Relaxed structures from a DFT study of interstitial Cu at the Ga core of the Lomer edge dislocation in GaP (F-43m)

They can include metastable forms and reference structures, such as a clean host or a free molecule. Learned potentials proposed many of the starting structures, and made any amorphous part.

The defect in the dipole's cell (CuGa280P280, charge +3), relaxed in r2SCAN:
561
Lattice="19.1433 -19.3605 -1.9294 19.1434 19.3605 1.9258 0 0 15.4207" pbc="T T T"
Ga 19.151 -17.301 0.001
P 17.353 -15.866 -0.001
P 21.166 -15.912 0.002
Ga 19.649 -11.771 0
Ga 23.479 -11.791 0.009
Ga 15.904 -11.674 -0.002
Ga 12.142 -11.511 -0.002
P 21.582 -10.384 0.002
P 25.466 -10.427 0.014
P 10.203 -10.257 -0.002
P 14.073 -10.263 -0.003
P 17.813 -10.337 -0.002
Ga 12.135 -6.455 -0.004
Ga 8.275 -6.44 -0.001
Ga 15.897 -6.337 -0.004
Ga 19.625 -6.249 -0.003
Ga 23.466 -6.212 0
Ga 27.386 -6.124 0.001
Ga 31.32 -6.123 0
P 10.212 -5.202 0
P 6.461 -5.021 -0.001
P 13.965 -5.049 -0.005
P 17.684 -4.871 -0.006
P 21.483 -4.836 -0.002
P 25.364 -4.772 -0.001
P 33.342 -4.77 -0.002
P 29.352 -4.655 -0.001
Ga 12.031 -1.455 -0.008
Ga 8.405 -1.395 -0.003
Ga 15.503 -1.054 -0.029
Ga 5.209 -0.812 0.009
Ga 1.426 -0.722 0.003
Ga 19.025 -0.744 -0.004
Ga 22.863 -0.679 -0.003
Ga 35.85 -0.672 -0.002
Ga 26.795 -0.578 -0.002
Ga 31.911 -0.576 -0.002
P 18.774 -18.645 1.928
Ga 17.575 -14.508 1.927
Ga 21.385 -14.547 1.93
P 23.393 -13.193 1.931
P 19.533 -13.137 1.927
P 15.829 -12.994 1.926
Ga 10.202 -8.975 1.926
Ga 14.071 -8.982 1.927
Ga 17.83 -9.006 1.927
Ga 21.605 -9.002 1.93
Ga 25.48 -9.007 1.94
Ga 29.35 -9.021 1.933
P 8.27 -7.707 1.932
P 12.141 -7.716 1.931
P 15.948 -7.635 1.927
P 19.696 -7.601 1.928
P 23.528 -7.607 1.933
P 27.417 -7.558 1.931
Ga 10.207 -3.935 1.905
Ga 13.875 -3.776 1.934
Ga 6.531 -3.738 1.939
Ga 17.536 -3.546 1.938
Ga 21.316 -3.467 1.926
Ga 25.24 -3.376 1.927
Ga 33.47 -3.374 1.926
Ga 29.355 -3.224 1.927
P 4.897 -2.132 1.946
P 19.307 -2.077 1.93
P 23.159 -2.036 1.927
P 35.546 -2.033 1.926
P 27.16 -1.928 1.926
P 31.545 -1.928 1.926
Ga 3.86 2.023 1.942
Ga 16.519 2.024 1.946
Ga 20.394 2.061 1.926
Ga 24.177 2.119 1.925
Ga 34.516 2.118 1.925
Ga 27.697 2.576 1.924
Ga 30.996 2.575 1.925
P 14.405 3.348 1.935
P 5.967 3.351 1.937
P 18.366 3.443 1.92
P 22.192 3.497 1.924
P 25.754 3.775 1.924
P 32.937 3.773 1.924
P 29.346 4.122 1.924
Ga 12.131 7.43 1.928
Ga 16.06 7.57 1.928
Ga 19.9 7.596 1.925
Ga 23.646 7.693 1.925
Ga 27.406 7.851 1.925
P 10.197 8.895 1.934
P 14.056 8.905 1.926
P 17.962 8.976 1.926
P 21.737 9.03 1.925
P 25.478 9.103 1.925
Ga 23.671 13.049 1.925
Ga 19.951 13.135 1.926
Ga 16.098 13.151 1.927
P 18.08 14.532 1.927
P 21.891 14.519 1.927
P 8.465 -2.456 1.999
P 11.966 -2.467 2.013
P 15.542 -2.195 1.978
Ga 7.83 1.872 1.985
Ga 12.466 1.964 2.02
P 10.149 3.058 1.955
Ga 8.235 7.473 1.959
P 20.014 6.225 3.85
Ga 19.158 -17.3 3.856
P 17.357 -15.867 3.853
P 21.173 -15.915 3.856
Ga 19.654 -11.774 3.854
Ga 23.491 -11.8 3.859
Ga 15.906 -11.676 3.854
Ga 12.141 -11.511 3.853
P 21.591 -10.391 3.855
P 25.485 -10.447 3.862
P 10.203 -10.256 3.855
P 14.073 -10.265 3.855
P 17.816 -10.34 3.853
Ga 8.29 -6.419 3.857
Ga 12.114 -6.429 3.856
Ga 15.884 -6.329 3.854
Ga 19.618 -6.242 3.857
Ga 23.46 -6.207 3.858
Ga 27.386 -6.123 3.858
Ga 31.32 -6.123 3.856
P 10.207 -5.156 3.861
P 6.456 -5.025 3.869
P 13.957 -5.043 3.869
P 17.676 -4.869 3.867
P 21.477 -4.831 3.856
P 25.361 -4.771 3.855
P 33.341 -4.77 3.854
P 29.352 -4.655 3.855
Ga 8.987 -1.138 3.909
Ga 11.403 -1.133 3.912
Ga 5.29 -0.784 3.873
Ga 15.102 -0.762 3.859
Ga 1.445 -0.715 3.86
Ga 18.967 -0.718 3.853
Ga 22.843 -0.672 3.852
Ga 35.857 -0.671 3.853
Ga 26.788 -0.576 3.853
Ga 31.912 -0.575 3.853
P 7.399 0.53 3.877
P 12.98 0.547 3.852
P 3.5 0.674 3.862
P 16.904 0.674 3.853
P 20.776 0.716 3.85
P 24.66 0.788 3.852
P 34.036 0.787 3.852
P 28.227 1.297 3.852
P 30.466 1.296 3.852
Ga 10.18 4.514 3.901
Ga 6.138 4.737 3.87
Ga 14.255 4.747 3.868
Ga 18.159 4.817 3.851
Ga 21.974 4.857 3.852
Ga 25.655 5.094 3.852
Ga 33.037 5.091 3.852
Ga 29.346 5.366 3.852
P 8.225 6.001 3.872
P 12.157 5.988 3.863
P 16.15 6.169 3.852
P 23.72 6.37 3.852
P 27.414 6.573 3.852
P 31.278 6.572 3.851
Ga 14.066 10.341 3.855
Ga 17.953 10.366 3.854
Ga 21.728 10.367 3.852
Ga 25.481 10.388 3.855
P 16.022 11.747 3.854
P 23.61 11.74 3.853
P 12.138 11.801 3.858
P 19.863 11.771 3.854
Ga 18.254 15.903 3.856
Ga 22.062 15.864 3.86
P 20.257 17.294 3.858
P 18.776 -18.645 5.782
Ga 17.576 -14.509 5.781
Ga 21.389 -14.549 5.783
P 23.399 -13.197 5.784
P 19.536 -13.139 5.78
P 15.831 -12.996 5.78
Ga 10.201 -8.969 5.782
Ga 14.064 -8.974 5.779
Ga 17.826 -9.004 5.779
Ga 21.606 -9.004 5.78
Ga 25.484 -9.014 5.785
Ga 29.351 -9.024 5.787
P 8.272 -7.699 5.785
P 12.135 -7.707 5.783
P 15.944 -7.633 5.781
P 19.696 -7.605 5.779
P 23.531 -7.611 5.782
P 27.418 -7.561 5.785
Ga 10.204 -3.871 5.79
Ga 6.561 -3.705 5.791
Ga 13.843 -3.711 5.782
Ga 17.483 -3.487 5.772
Ga 21.301 -3.456 5.78
Ga 25.234 -3.373 5.781
Ga 33.471 -3.372 5.782
Ga 29.354 -3.223 5.782
P 8.445 -2.424 5.795
P 11.965 -2.422 5.79
P 4.902 -2.126 5.79
P 15.501 -2.128 5.761
P 19.293 -2.066 5.777
P 23.151 -2.033 5.779
P 35.548 -2.032 5.781
P 27.156 -1.927 5.781
P 31.545 -1.927 5.781
Ga 7.846 1.86 5.803
Ga 12.541 1.871 5.79
Ga 3.871 2.022 5.79
Ga 16.532 2.031 5.782
Ga 20.395 2.063 5.778
Ga 24.177 2.119 5.78
Ga 34.519 2.118 5.78
Ga 27.698 2.576 5.78
Ga 30.996 2.575 5.779
P 10.196 3.005 5.795
P 5.978 3.343 5.79
P 14.421 3.343 5.78
P 18.376 3.448 5.776
P 22.194 3.497 5.779
P 25.756 3.774 5.779
P 32.939 3.772 5.779
P 29.347 4.122 5.779
Ga 8.261 7.439 5.801
Ga 12.141 7.438 5.791
Ga 16.063 7.568 5.781
Ga 19.901 7.595 5.778
Ga 23.646 7.692 5.78
Ga 27.407 7.851 5.78
P 10.203 8.892 5.79
P 14.064 8.91 5.784
P 17.964 8.977 5.78
P 21.738 9.03 5.78
P 25.478 9.103 5.782
Ga 23.672 13.049 5.782
Ga 19.951 13.137 5.782
Ga 16.098 13.151 5.783
P 18.079 14.532 5.783
P 21.89 14.518 5.787
Ga 19.155 -17.301 7.709
P 17.355 -15.867 7.708
P 21.169 -15.915 7.71
Ga 19.651 -11.773 7.706
Ga 23.486 -11.796 7.706
Ga 15.903 -11.674 7.706
Ga 12.141 -11.511 7.707
P 21.588 -10.389 7.705
P 25.481 -10.445 7.709
P 10.202 -10.257 7.707
P 14.071 -10.264 7.705
P 17.815 -10.34 7.704
Ga 8.29 -6.409 7.711
Ga 12.116 -6.416 7.705
Ga 15.876 -6.315 7.702
Ga 19.612 -6.236 7.698
Ga 23.46 -6.209 7.707
Ga 27.384 -6.123 7.71
Ga 31.32 -6.123 7.71
P 10.205 -5.153 7.712
P 6.46 -5.011 7.717
P 13.953 -5.027 7.7
P 17.672 -4.859 7.686
P 21.477 -4.832 7.703
P 25.361 -4.771 7.707
P 33.342 -4.77 7.709
P 29.352 -4.655 7.709
Ga 8.991 -1.166 7.715
Ga 11.412 -1.168 7.71
Ga 5.303 -0.781 7.714
Ga 15.107 -0.782 7.683
Ga 1.45 -0.714 7.712
Ga 18.966 -0.716 7.702
Ga 22.845 -0.671 7.706
Ga 35.858 -0.67 7.708
Ga 26.789 -0.576 7.708
Ga 31.913 -0.575 7.708
P 7.412 0.524 7.715
P 12.993 0.522 7.69
P 3.504 0.672 7.713
P 16.907 0.668 7.697
P 20.78 0.715 7.703
P 24.663 0.787 7.706
P 34.037 0.787 7.707
P 28.229 1.297 7.707
P 30.468 1.296 7.707
Ga 10.204 4.476 7.723
Ga 6.144 4.73 7.716
Ga 14.264 4.741 7.7
Ga 18.166 4.82 7.703
Ga 21.978 4.857 7.706
Ga 25.657 5.093 7.706
Ga 33.037 5.09 7.706
Ga 29.347 5.365 7.707
P 8.242 5.98 7.722
P 12.165 5.979 7.715
P 16.156 6.169 7.706
P 20.019 6.228 7.706
P 23.722 6.371 7.707
P 27.415 6.573 7.707
P 31.279 6.571 7.706
Ga 14.068 10.342 7.713
Ga 17.956 10.368 7.707
Ga 21.731 10.369 7.707
Ga 25.486 10.396 7.708
P 16.023 11.748 7.711
P 23.611 11.743 7.712
P 12.139 11.8 7.713
P 19.864 11.772 7.709
Ga 18.257 15.906 7.71
Ga 22.072 15.876 7.713
P 20.26 17.297 7.711
P 18.767 -18.647 9.636
Ga 17.57 -14.509 9.635
Ga 21.374 -14.547 9.635
P 23.38 -13.186 9.634
P 19.526 -13.134 9.634
P 15.827 -12.993 9.634
Ga 10.201 -8.971 9.632
Ga 14.067 -8.976 9.631
Ga 17.829 -9.006 9.629
Ga 21.606 -9.005 9.631
Ga 25.483 -9.014 9.635
Ga 29.348 -9.024 9.638
P 8.273 -7.701 9.635
P 12.137 -7.711 9.627
P 15.948 -7.636 9.622
P 19.697 -7.604 9.623
P 23.53 -7.611 9.634
P 27.417 -7.56 9.637
Ga 10.206 -3.868 9.634
Ga 6.57 -3.694 9.639
Ga 13.848 -3.718 9.621
Ga 17.516 -3.517 9.607
Ga 21.314 -3.463 9.63
Ga 25.239 -3.375 9.634
Ga 33.471 -3.373 9.636
Ga 29.355 -3.223 9.636
P 8.457 -2.406 9.649
P 11.971 -2.423 9.631
P 15.544 -2.174 9.573
P 4.901 -2.125 9.637
P 19.311 -2.076 9.623
P 23.161 -2.036 9.632
P 35.547 -2.033 9.635
P 27.161 -1.928 9.634
P 31.545 -1.927 9.635
Ga 7.831 1.85 9.634
Ga 12.576 1.876 9.588
Ga 3.864 2.02 9.639
Ga 16.558 2.019 9.618
Ga 20.407 2.06 9.63
Ga 24.183 2.118 9.634
Ga 34.518 2.118 9.634
Ga 27.7 2.575 9.635
Ga 30.998 2.575 9.634
P 10.206 2.984 9.647
P 5.972 3.342 9.642
P 14.447 3.341 9.623
P 18.39 3.448 9.629
P 22.202 3.497 9.633
P 25.759 3.775 9.634
P 32.939 3.773 9.634
P 29.349 4.122 9.634
Ga 8.253 7.441 9.639
Ga 12.14 7.424 9.643
Ga 16.068 7.575 9.628
Ga 19.905 7.598 9.632
Ga 23.65 7.695 9.633
Ga 27.407 7.852 9.634
P 10.203 8.886 9.644
P 14.061 8.904 9.641
P 17.968 8.98 9.634
P 21.74 9.032 9.634
P 25.481 9.106 9.635
Ga 19.954 13.139 9.637
Ga 23.681 13.06 9.639
Ga 16.1 13.153 9.638
P 18.081 14.533 9.637
P 21.892 14.521 9.638
P 13.137 0.421 11.432
P 13.966 -5.055 11.529
P 17.689 -4.88 11.53
Ga 8.998 -1.104 11.534
Ga 11.428 -1.14 11.527
Ga 15.223 -0.852 11.476
Ga 19.008 -0.733 11.549
P 16.962 0.655 11.539
Ga 10.154 4.495 11.531
Ga 14.281 4.753 11.52
Ga 19.13 -17.302 11.564
P 17.338 -15.864 11.564
P 21.125 -15.906 11.566
Ga 19.649 -11.772 11.563
Ga 23.482 -11.796 11.565
Ga 15.904 -11.675 11.561
Ga 12.141 -11.511 11.562
P 21.585 -10.386 11.562
P 25.475 -10.441 11.565
P 10.203 -10.255 11.561
P 14.073 -10.264 11.558
P 17.814 -10.337 11.56
Ga 8.293 -6.42 11.563
Ga 12.118 -6.435 11.554
Ga 15.895 -6.337 11.551
Ga 19.628 -6.251 11.551
Ga 23.466 -6.212 11.562
Ga 27.386 -6.124 11.564
Ga 31.32 -6.123 11.564
P 10.212 -5.16 11.557
P 6.46 -5.024 11.554
P 21.484 -4.836 11.558
P 25.364 -4.772 11.562
P 33.342 -4.77 11.564
P 29.353 -4.655 11.564
Ga 5.283 -0.783 11.554
Ga 1.44 -0.716 11.564
Ga 22.862 -0.677 11.559
Ga 35.854 -0.672 11.562
Ga 26.796 -0.578 11.562
Ga 31.912 -0.576 11.563
P 7.375 0.534 11.567
P 3.487 0.671 11.566
P 20.806 0.711 11.556
P 24.674 0.786 11.561
P 34.033 0.786 11.562
P 28.232 1.297 11.562
P 30.47 1.297 11.562
Ga 6.114 4.739 11.56
Ga 18.178 4.82 11.552
Ga 21.984 4.857 11.559
Ga 25.66 5.094 11.561
Ga 33.035 5.091 11.561
Ga 29.347 5.366 11.561
P 8.213 5.998 11.565
P 12.157 5.96 11.578
P 16.166 6.179 11.556
P 20.025 6.231 11.56
P 23.725 6.373 11.561
P 27.416 6.574 11.561
P 31.278 6.573 11.56
Ga 14.067 10.342 11.565
Ga 17.954 10.366 11.564
Ga 21.73 10.368 11.563
Ga 25.486 10.394 11.563
P 16.022 11.748 11.565
P 23.61 11.741 11.563
P 12.138 11.8 11.567
P 19.863 11.771 11.564
Ga 18.257 15.906 11.564
Ga 22.073 15.876 11.563
P 20.259 17.296 11.564
Ga 13.185 1.663 13.344
P 8.48 -2.457 13.419
P 11.99 -2.486 13.404
P 15.57 -2.224 13.402
P 18.762 -18.645 13.494
Ga 17.567 -14.508 13.492
Ga 21.368 -14.545 13.495
P 23.369 -13.181 13.501
P 19.522 -13.133 13.493
P 15.825 -12.992 13.491
Ga 10.203 -8.976 13.49
Ga 14.072 -8.982 13.487
Ga 17.831 -9.007 13.489
Ga 21.606 -9.005 13.491
Ga 25.483 -9.013 13.496
Ga 29.347 -9.022 13.495
P 8.27 -7.708 13.487
P 12.142 -7.717 13.482
P 15.95 -7.635 13.485
P 19.698 -7.602 13.486
P 23.53 -7.61 13.492
P 27.417 -7.559 13.493
Ga 10.218 -3.94 13.512
Ga 13.894 -3.796 13.465
Ga 6.538 -3.735 13.481
Ga 17.559 -3.563 13.462
Ga 21.325 -3.47 13.487
Ga 25.244 -3.377 13.491
Ga 33.47 -3.374 13.491
Ga 29.356 -3.224 13.492
P 4.903 -2.13 13.485
P 19.319 -2.082 13.481
P 23.166 -2.037 13.489
P 35.547 -2.033 13.49
P 27.163 -1.928 13.491
P 31.545 -1.927 13.491
Ga 7.674 1.92 13.458
Ga 3.803 2.027 13.488
Ga 16.666 2.008 13.456
Ga 20.443 2.056 13.483
Ga 24.196 2.117 13.489
Ga 34.509 2.117 13.49
Ga 27.704 2.575 13.489
Ga 30.996 2.575 13.49
P 9.798 3.147 13.527
P 5.848 3.378 13.5
P 14.627 3.409 13.48
P 18.452 3.46 13.487
P 22.224 3.501 13.489
P 25.766 3.777 13.49
P 32.934 3.774 13.489
P 29.35 4.124 13.49
Ga 12.134 7.431 13.495
Ga 8.248 7.451 13.495
Ga 16.058 7.57 13.49
Ga 19.9 7.595 13.49
Ga 23.646 7.692 13.489
Ga 27.407 7.851 13.489
P 10.199 8.89 13.496
P 14.057 8.906 13.493
P 17.962 8.975 13.492
P 21.737 9.03 13.49
P 25.478 9.102 13.488
Ga 19.952 13.137 13.491
Ga 23.673 13.05 13.49
Ga 16.099 13.152 13.492
P 18.081 14.532 13.492
P 21.891 14.519 13.489
Cu 11.064 1.629 14.456
P 7.352 0.597 15.429
P 3.467 0.686 15.427
P 16.952 0.69 15.419
P 20.805 0.717 15.418
P 24.672 0.787 15.419
P 34.031 0.786 15.418
P 28.23 1.297 15.418
P 30.468 1.296 15.418
Ga 6.101 4.747 15.436
Ga 14.248 4.746 15.447
Ga 18.164 4.819 15.42
Ga 21.978 4.856 15.418
Ga 25.657 5.094 15.418
Ga 33.034 5.092 15.417
Ga 29.345 5.367 15.418
P 12.129 5.967 15.414
P 16.146 6.168 15.42
P 20.016 6.228 15.419
P 23.721 6.372 15.418
P 27.414 6.574 15.417
P 31.277 6.573 15.416
Ga 14.066 10.342 15.421
Ga 17.952 10.365 15.419
Ga 21.728 10.367 15.418
Ga 25.481 10.388 15.416
P 16.021 11.748 15.42
P 23.61 11.74 15.418
P 12.137 11.8 15.422
P 19.862 11.771 15.418
Ga 18.256 15.904 15.42
Ga 22.066 15.866 15.417
P 20.259 17.295 15.419
P 12.85 0.652 15.462
Ga 10.074 4.566 15.459
P 8.166 6.051 15.456
